Simulation summary

1. C hopping along C(for Si³⁺)-C(for O)-Si³⁺ at a Si(110)/SiO2 interface, model H (across 38: Si-O-Si 162°): PET-MAD (a learned potential) ΔE of the hop -0.568 eV, migration barrier 0.703 eV